Computed values

According to DFT (LDA), WMoAs2Br2 in P3m1 (+2% biaxial strain in the (0001) plane) has a calculated band-gap energy of 0.4 eV.

At the PBE0+SOC level, Zr3Ba4S10 in I4/mmm shows a calculated band-gap energy of 1.9 eV.

At the rev-vdW-DF2 level, OsGe in P2_13 (remark: doubtful: it includes the strain energy of another functional's geometry) shows an E_f of 0.1 eV atom⁻¹.

According to MACE-MPA-0 (machine-learned potential), InCo6Ni in P4/mmm has a bulk elastic modulus of 170 GPa.